First-principles data

r2SCAN run on orthorhombic Sr₁₁Sb₁₀ in Immm finished: density = 4.98 g cm⁻³, decomposition energy (negative if stable) = 14 meV/atom, E_coh = 3.34 eV/atom, density of states at the Fermi energy = 0.09 per eV per atom
r2SCAN run on ZnGa2GeN4 in I-42m finished: density = 6.10 g cm⁻³, decomposition energy (negative if stable) = 6 meV/atom, E_coh = 4.26 eV/atom
r2SCAN+rVV10 run on tetragonal SO₂F₂ in P4₁2₁2 finished: density = 2.39 g cm⁻³, decomposition energy (negative if stable) = -78 meV/atom, E_coh = 3.78 eV/atom
r2SCAN+rVV10 run on monoclinic LiSiF₅ in C2/c finished: density = 2.57 g cm⁻³, decomposition energy (negative if stable) = 44 meV/atom, E_coh = 4.92 eV/atom
r2SCAN run on ZrMoGe in Pnma finished: density = 8.23 g cm⁻³, decomposition energy (negative if stable) = -32 meV/atom, E_coh = 5.71 eV/atom, density of states at the Fermi energy = 0.40 per eV per atom
r2SCAN run on cubic VMo₃ in Fm3̄m finished: density = 9.38 g cm⁻³, decomposition energy (negative if stable) = 3 meV/atom, E_coh = 5.49 eV/atom, density of states at the Fermi energy = 0.50 per eV per atom
r2SCAN run on orthorhombic La₃AlGe in Pmc2₁ finished: density = 5.69 g cm⁻³, decomposition energy (negative if stable) = 45 meV/atom, E_coh = 4.46 eV/atom, density of states at the Fermi energy = 0.38 per eV per atom
r2SCAN run on hexagonal CaNi₃ZnAl in P6̄2m finished: density = 5.78 g cm⁻³, decomposition energy (negative if stable) = 20 meV/atom, E_coh = 3.88 eV/atom, density of states at the Fermi energy = 0.43 per eV per atom
r2SCAN run on Ni2Ru in C2/m finished: density = 10.41 g cm⁻³, decomposition energy (negative if stable) = 107 meV/atom, E_coh = 5.09 eV/atom, density of states at the Fermi energy = 1.10 per eV per atom
r2SCAN+U run on monoclinic MgMo₂O₇ in P2₁/c finished: density = 3.44 g cm⁻³, decomposition energy (negative if stable) = 8 meV/atom
r2SCAN run on monoclinic InNbO₄ in C2/m finished: density = 5.26 g cm⁻³, decomposition energy (negative if stable) = 45 meV/atom, E_coh = 5.81 eV/atom
r2SCAN+rVV10 run on monoclinic Cd₂Si₂AsP₃ in C2 finished: density = 4.30 g cm⁻³, decomposition energy (negative if stable) = 3 meV/atom, E_coh = 3.50 eV/atom